Computed values

Formula, Space group, System, Theory, Result
NiKP3O9, "R3, No. 146", -, r2SCAN+U, formation energy -2.4 eV/atom
ScKTeSe, "R3m, No. 160", at 600 K, r2SCAN+rVV10, lattice thermal conductivity 1.8 W/(m K); isotopically pure lattice thermal conductivity 1.8 W/(m K); lattice thermal conductivity in 100 nm grains 1.6 W/(m K); lattice thermal diffusivity 1.3 mm²/s; isochoric heat capacity 1.43 MJ/(m³ K); heat capacity weighted anharmonic linewidth percent of frequency 4.2